DFT results

- ScF3(100) at its fivefold site, top Sc atom (originally bonded to 5 F) carrying 1 OH (the surface has 1 F fewer), 1.62 nm² cell: r2SCAN+rVV10 (remark: includes a rearrangement of the surface) q<sub>Bader</sub>(Sc) 2.27 e, Σq_Bader over the ligands -0.69 e, Sc atom outward displacement -0.02 Å, bond length from the Sc atom to its nearest bonded surface atom 1.99 Å, number of unbroken bonds between the Sc atom and the surface 5